Compound, Case, Method, Remark, Energy of the transition state relative to the neutral site alone and HF in the gas [eV]
O vacancy near the interface of HfO2/SiO2 on Si(001), "2.6 Å into the amorphous SiO2 from interface 1, the upper (001) face of Si against SiO2, total charge 0, reaction: among the atoms of Si-Si + HF, a step that breaks F-H and forms Hf-O, O-Hf, Si-H and Si-F", HISS, one path at one site in one model; a more direct path may be much lower; not checked against measurements, 1.31